| Crystal | Space group | System | Theory | HSE06 chlorine donor ionization energy [eV] | Acceptor transition level of the defect above the valence band maximum (HSE06) [eV] | Ionisation energy of the defect's deepest level with respect to the nearer band edge (HSE06) [eV] |
|---|---|---|---|---|---|---|
| rhombohedral Sc₂GaAlO₆ | R3m | chlorine-for-oxygen substitution | the study of a defect in HSE06 (with r2SCAN's lattice and size correction) | 0.10 | 4.94 | 0.10 |